DFT results

| crystal | system | method | remark | result |
|---|---|---|---|---|
| amorphous mixed oxide of indium, gallium and zinc in the atomic proportions 5:1:6 | O atom (neighbours Zn at 1.90 Å (which has 4 O), Zn at 2.01 Å (5 O), In at 2.06 Å (5 O); 3.16 Å from the defect) at an O vacancy holding one H (charge -1; as H on metal; the missing O was bonded to 3 In and 1 Zn; nearest metals Zn at 1.7 Å, In at 1.9 Å, In at 2.7 Å, Zn at 3.1 Å and In at 3.2 Å) | LAK on r2SCAN geometries | such values missed their lab check; a learned potential made the glass; metals trap two of the electrons, and in HSE06 such forms are almost never as stable as charge +1 | quadrupole coupling C_Q of ¹⁷O -2.69 MHz; field-gradient asymmetry η 0.74 |
| amorphous mixed oxide of indium, gallium and zinc in the atomic proportions 2:3:1 | O atom (bonded to 2 In and 1 Ga at 1.84 to 2.16 Å), defect-free, quenched sample 8 | r2SCAN with semicore states | such values missed their lab check; a learned potential made the glass | quadrupole coupling C_Q of ¹⁷O 4.56 MHz |
| amorphous ternary oxide containing gallium and zinc in a mole ratio of 2 to 1 | O atom (bonded to 1 Ga and 2 Zn; 2.50 Å from the defect) at interstitial H (charge -1; as H on metal; nearest metals Ga at 1.7 Å, Zn at 1.8 Å, Ga at 2.2 Å, Zn at 3.0 Å and Ga at 3.1 Å) | HSE06 on r2SCAN geometries | such values missed their lab check; a learned potential made the glass; usually not the lowest form at this charge; the sign means little, as η is near 1 | quadrupole coupling C_Q of ¹⁷O -5.06 MHz |
| amorphous ternary oxide containing indium and zinc in a mole ratio of 1 to 2 | O atom (bonded to 3 In and 1 Zn; to 3 In and 2 Zn without the defect; 2.13 Å from the defect) at interstitial H (charge -1; as a hydroxyl; nearest metals Zn at 2.4 Å, In at 2.5 Å, Zn at 2.6 Å, In at 2.7 Å and Zn at 2.7 Å) | r²SCAN | such values missed their lab check; a learned potential made the glass; it may ionize in a larger cell; metals trap two of the electrons, and in HSE06 such forms are almost never as stable as charge +1; the sign means little, as η is near 1 | quadrupole coupling C_Q of ¹⁷O 2.03 MHz; field-gradient asymmetry η 0.98 |
| amorphous ternary oxide containing gallium and zinc in a mole ratio of 1 to 2 | O atom (bonded to 1 Ga and 2 Zn; 2.83 Å from the defect) at interstitial H (charge +1; as a hydroxyl; nearest metals Zn at 2.3 Å, Zn at 2.4 Å, Ga at 2.5 Å, Zn at 2.5 Å and Zn at 2.5 Å) | HSE06 on r2SCAN geometries | such values missed their lab check; a learned potential made the glass | quadrupole coupling C_Q of ¹⁷O 5.54 MHz |
| amorphous ternary oxide containing indium and gallium in a mole ratio of 1 to 1 | O atom (bonded to 2 In and 1 Ga; 2.54 Å from the defect) at interstitial H (charge -1; as H on metal; nearest metals In at 1.8 Å, In at 2.1 Å, Ga at 2.7 Å, In at 3.2 Å and Ga at 3.4 Å) | r²SCAN | such values missed their lab check; a learned potential made the glass; usually not the lowest form at this charge; includes a lasting rearrangement of the glass | quadrupole coupling C_Q of ¹⁷O 4.75 MHz; field-gradient asymmetry η 0.32 |
| amorphous mixed oxide of indium, gallium and zinc in the atomic proportions 1:3:6 | O atom (bonded to 1 In, 1 Ga and 2 Zn; 2.84 Å from the defect) at interstitial H (charge -1; as H on metal; nearest metals Zn at 1.7 Å, Zn at 1.7 Å, Ga at 2.9 Å, Zn at 3.1 Å and Ga at 3.4 Å) | HSE06 on r2SCAN geometries | such values missed their lab check; a learned potential made the glass; usually not the lowest form at this charge | quadrupole coupling C_Q of ¹⁷O -2.76 MHz |
| amorphous In-Ga oxide (In:Ga = 1:2) | O atom (bonded to 3 In and 1 Ga; 3.33 Å from the defect) at an O vacancy (charge 0; the missing O was bonded to 2 In and 2 Ga; nearest metals Ga at 1.5 Å, In at 1.8 Å, In at 2.2 Å, Ga at 2.5 Å and Ga at 3.7 Å) | r²SCAN | such values missed their lab check; a learned potential made the glass | quadrupole coupling C_Q of ¹⁷O 2.81 MHz; field-gradient asymmetry η 0.57 |
| amorphous In₂O₃ | O atom (bonded to 4 In; 3.29 Å from the defect) at an O vacancy holding one H (charge +1; as H on metal; the missing O was bonded to 4 In; nearest metals In at 2.2 Å, In at 2.3 Å, In at 2.3 Å, In at 2.6 Å and In at 3.9 Å) | HSE06 on r2SCAN geometries | such values missed their lab check; a learned potential made the glass | quadrupole coupling C_Q of ¹⁷O 2.37 MHz |
| amorphous ternary oxide containing indium and gallium in a mole ratio of 3 to 1 | O atom (bonded to 4 In; 3.86 Å from the defect) at an O vacancy (charge 0; the missing O was bonded to 4 In; nearest metals In at 1.7 Å, In at 2.3 Å, In at 2.6 Å, In at 2.7 Å and Ga at 2.9 Å) | r²SCAN | such values missed their lab check; a learned potential made the glass; it may ionize in a larger cell | quadrupole coupling C_Q of ¹⁷O 3.00 MHz; field-gradient asymmetry η 0.84 |
| amorphous ternary oxide containing gallium and zinc in a mole ratio of 1 to 1 | O atom (bonded to 2 Ga and 1 Zn; 3.10 Å from the defect) at an O vacancy holding one H (charge +1; as H on metal; the missing O was bonded to 1 Ga and 2 Zn; nearest metals Zn at 1.6 Å, Zn at 1.9 Å, Ga at 2.8 Å, Ga at 3.2 Å and Ga at 3.4 Å) | LAK on r2SCAN geometries | such values missed their lab check; a learned potential made the glass; includes a lasting rearrangement of the glass; the sign means little, as η is near 1 | quadrupole coupling C_Q of ¹⁷O -3.76 MHz |
| amorphous In-Ga-Zn oxide (In:Ga:Zn = 3:2:1) | O atom (bonded to 3 In and 1 Ga; 3.33 Å from the defect) at interstitial H (charge -1; as a hydroxyl; nearest metals Ga at 2.4 Å, In at 2.8 Å, Zn at 2.9 Å, Zn at 3.0 Å and Ga at 3.6 Å) | r²SCAN | such values missed their lab check; a learned potential made the glass; it may ionize in a larger cell; metals trap two of the electrons, and in HSE06 such forms are almost never as stable as charge +1; includes a lasting rearrangement of the glass | quadrupole coupling C_Q of ¹⁷O 3.68 MHz; field-gradient asymmetry η 0.26 |
| amorphous InGaZnO₄ | O atom (bonded to 1 In and 2 Ga; 3.79 Å from the defect) at an O vacancy holding one H (charge -1; as H on metal; the missing O was bonded to 2 Ga and 1 Zn; nearest metals Ga at 1.5 Å, Ga at 1.5 Å, Zn at 2.0 Å, Zn at 3.8 Å and In at 3.8 Å) | LAK on r2SCAN geometries | such values missed their lab check; a learned potential made the glass; metals trap two of the electrons, and in HSE06 such forms are almost never as stable as charge +1 | quadrupole coupling C_Q of ¹⁷O 4.68 MHz |
| amorphous ternary oxide containing indium and gallium in a mole ratio of 2 to 1 | O atom (bonded to 2 In and 1 Ga; to 3 In and 1 Ga without the defect; 3.53 Å from the defect) at interstitial H (charge -1; as a hydroxyl; nearest metals Ga at 2.5 Å, In at 2.6 Å, In at 2.7 Å, Ga at 2.8 Å and In at 3.5 Å) | LAK on r2SCAN geometries | such values missed their lab check; a learned potential made the glass; it may ionize in a larger cell; metals trap two of the electrons, and in HSE06 such forms are almost never as stable as charge +1 | quadrupole coupling C_Q of ¹⁷O 5.19 MHz |
| amorphous mixed oxide of indium, gallium and zinc in the atomic proportions 4:1:1 | O atom (bonded to 2 In, 1 Ga and 1 Zn; 2.82 Å from the defect) at interstitial H (charge -1; as a hydroxyl; nearest metals In at 2.6 Å, In at 2.7 Å, In at 2.8 Å, Zn at 3.2 Å and In at 3.2 Å) | r²SCAN | such values missed their lab check; a learned potential made the glass; it may ionize in a larger cell; metals trap two of the electrons, and in HSE06 such forms are almost never as stable as charge +1 | quadrupole coupling C_Q of ¹⁷O 2.63 MHz; field-gradient asymmetry η 0.62 |
| amorphous mixed oxide of indium, gallium and zinc in the atomic proportions 2:1:1 | O atom (bonded to 2 Ga and 1 Zn; 2.98 Å from the defect) at two interstitial H from a split H2 (charge 0; as one H on metal and a hydroxyl; the metals nearest to either H are In at 1.7 Å, Zn at 2.5 Å, Ga at 2.6 Å, In at 2.6 Å and Ga at 3.0 Å) | r²SCAN | such values missed their lab check; a learned potential made the glass; the structure isn't a minimum in HSE06 | quadrupole coupling C_Q of ¹⁷O 4.28 MHz; field-gradient asymmetry η 0.14 |
| amorphous mixed oxide of indium, gallium and zinc in the atomic proportions 1:1:2 | O atom (bonded to 1 Ga and 2 Zn; 3.20 Å from the defect) at interstitial H (charge -1; as H on metal; nearest metals Zn at 1.6 Å, Zn at 1.9 Å, Ga at 2.5 Å, Zn at 2.6 Å and Ga at 3.0 Å) | HSE06 on r2SCAN geometries | such values missed their lab check; a learned potential made the glass; usually not the lowest form at this charge | quadrupole coupling C_Q of ¹⁷O 4.23 MHz |
| amorphous ternary oxide containing gallium and zinc in a mole ratio of 5 to 1 | O atom (bonded to 2 Ga and 1 Zn; 3.19 Å from the defect) at interstitial H (charge -1; as H on metal; nearest metals Ga at 1.7 Å, Ga at 1.8 Å, Ga at 2.8 Å, Ga at 3.0 Å and Ga at 3.6 Å) | HSE06 on r2SCAN geometries | such values missed their lab check; a learned potential made the glass; usually not the lowest form at this charge; includes a lasting rearrangement of the glass | quadrupole coupling C_Q of ¹⁷O 5.28 MHz |
| amorphous ternary oxide containing indium and zinc in a mole ratio of 5 to 1 | O atom (bonded to 4 In; 2.85 Å from the defect) at an O vacancy holding one H (charge +1; as H on metal; the missing O was bonded to 3 In; nearest metals In at 2.1 Å, In at 2.3 Å, In at 2.4 Å, Zn at 3.1 Å and In at 3.8 Å) | HSE06 on r2SCAN geometries | such values missed their lab check; a learned potential made the glass | quadrupole coupling C_Q of ¹⁷O 2.78 MHz |
| amorphous mixed oxide of indium, gallium and zinc in the atomic proportions 4:2:3 | O atom (bonded to 2 In and 1 Ga; 3.14 Å from the defect) at an O vacancy (charge 0; the missing O was bonded to 1 In, 1 Ga and 1 Zn; nearest metals Ga at 1.7 Å, Zn at 1.9 Å, In at 2.4 Å, Zn at 3.0 Å and Zn at 3.5 Å) | LAK on r2SCAN geometries | such values missed their lab check; a learned potential made the glass | quadrupole coupling C_Q of ¹⁷O 3.94 MHz |
| amorphous In-Ga-Zn oxide (In:Ga:Zn = 10:1:1) | O atom (bonded to 2 In and 1 Ga; 3.41 Å from the defect) at an O vacancy holding one H (charge +1; as H on metal; the missing O was bonded to 4 In; nearest metals In at 2.0 Å, In at 2.5 Å, In at 2.6 Å, In at 3.4 Å and In at 4.2 Å) | LAK on r2SCAN geometries | such values missed their lab check; a learned potential made the glass | quadrupole coupling C_Q of ¹⁷O 4.67 MHz |
| amorphous mixed oxide of indium, gallium and zinc in the atomic proportions 2:1:2 | O atom (bonded to 2 In and 2 Zn at 1.96 to 2.20 Å), defect-free, quenched sample 5 | LAK on r2SCAN geometries | such values missed their lab check; a learned potential made the glass | quadrupole coupling C_Q of ¹⁷O -2.20 MHz |
| amorphous ternary oxide containing indium and zinc in a mole ratio of 1 to 5 | O atom (bonded to 4 Zn; 3.71 Å from the defect) at interstitial H (charge -1; as a hydroxyl; nearest metals Zn at 2.2 Å, Zn at 2.3 Å, Zn at 2.4 Å, Zn at 2.4 Å and Zn at 2.5 Å) | r²SCAN | such values missed their lab check; a learned potential made the glass; metals trap two of the electrons, and in HSE06 such forms are almost never as stable as charge +1; includes a lasting rearrangement of the glass | quadrupole coupling C_Q of ¹⁷O 1.85 MHz; field-gradient asymmetry η 0.55 |
| amorphous mixed oxide of indium, gallium and zinc in the atomic proportions 1:4:1 | O atom (bonded to 1 In and 2 Ga; 3.69 Å from the defect) at interstitial H (charge -1; as H on metal; nearest metals Ga at 1.8 Å, In at 1.9 Å, Ga at 2.2 Å, Ga at 3.2 Å and Ga at 3.3 Å) | r²SCAN | such values missed their lab check; a learned potential made the glass; usually not the lowest form at this charge; includes a lasting rearrangement of the glass | quadrupole coupling C_Q of ¹⁷O 3.95 MHz; field-gradient asymmetry η 0.49 |
| amorphous In-Ga-Zn oxide (In:Ga:Zn = 2:1:3) | O atom (bonded to 3 In and 1 Zn at 2.02 to 2.39 Å), defect-free, quenched sample 5 | LAK on r2SCAN geometries | such values missed their lab check; a learned potential made the glass | quadrupole coupling C_Q of ¹⁷O 2.71 MHz |
| amorphous Ga2O3 | O atom (bonded to 3 Ga; 2.38 Å from the defect) at interstitial H (charge -1; as H on metal; nearest metals Ga at 1.7 Å, Ga at 1.9 Å, Ga at 2.8 Å, Ga at 3.2 Å and Ga at 3.3 Å) | r²SCAN | such values missed their lab check; a learned potential made the glass; usually not the lowest form at this charge | quadrupole coupling C_Q of ¹⁷O 5.59 MHz; field-gradient asymmetry η 0.35 |
| amorphous ternary oxide containing indium and zinc in a mole ratio of 1 to 3 | O atom (bonded to 1 In and 3 Zn; 3.50 Å from the defect) at an O vacancy (charge 0; the missing O was bonded to 1 In and 3 Zn; nearest metals In at 1.7 Å, Zn at 1.8 Å, Zn at 2.1 Å, Zn at 2.5 Å and In at 3.3 Å) | r²SCAN | such values missed their lab check; a learned potential made the glass; it may ionize in a larger cell | quadrupole coupling C_Q of ¹⁷O -2.47 MHz; field-gradient asymmetry η 0.84 |
| amorphous mixed oxide of indium, gallium and zinc in the atomic proportions 5:1:3 | O atom (bonded to 3 In; 3.57 Å from the defect) at an O vacancy holding one H (charge -1; as H on metal; the missing O was bonded to 2 In and 2 Zn; nearest metals In at 1.6 Å, In at 2.0 Å, Zn at 2.1 Å, Zn at 3.2 Å and Zn at 3.5 Å) | HSE06 on r2SCAN geometries | such values missed their lab check; a learned potential made the glass; metals trap two of the electrons, and in HSE06 such forms are almost never as stable as charge +1 | quadrupole coupling C_Q of ¹⁷O 4.78 MHz |
| amorphous ternary oxide containing indium and gallium in a mole ratio of 1 to 5 | O atom (bonded to 3 Ga; 2.66 Å from the defect) at interstitial H (charge -1; as H on metal; nearest metals Ga at 1.6 Å, Ga at 2.3 Å, Ga at 2.4 Å, Ga at 2.9 Å and In at 3.2 Å) | HSE06 on r2SCAN geometries | such values missed their lab check; a learned potential made the glass; usually not the lowest form at this charge | quadrupole coupling C_Q of ¹⁷O 7.40 MHz |
| amorphous ternary oxide containing indium and zinc in a mole ratio of 2 to 1 | O atom (bonded to 4 In at 2.08 to 2.37 Å), defect-free, quenched sample 3 | LAK on r2SCAN geometries | such values missed their lab check; a learned potential made the glass | quadrupole coupling C_Q of ¹⁷O -2.24 MHz |
| amorphous ternary oxide containing indium and zinc in a mole ratio of 1 to 1 | O atom (bonded to 2 In and 2 Zn; 3.86 Å from the defect) at interstitial H (charge +1; as a hydroxyl; nearest metals In at 2.6 Å, In at 2.7 Å, In at 2.7 Å, In at 2.8 Å and In at 2.9 Å) | HSE06 on r2SCAN geometries | such values missed their lab check; a learned potential made the glass | quadrupole coupling C_Q of ¹⁷O -1.55 MHz |